Calculated properties

According to vdW-DF-cx, $\mathrm{Ru_{Sb}}^{0}$ in Mg$_2$RuCoSb$_2$ [C2/c] (24-atom simulation cell) has an electronic DOS in a window of about ±0.4 eV centered on the Fermi energy of 0.666 states/eV per atom, a spin polarization ratio near the Fermi energy of -1.93 %, a total magnetic moment per cell of 3.054 μ_B and a maximum spin magnetic moment on a single atom of 0.782 μ_B.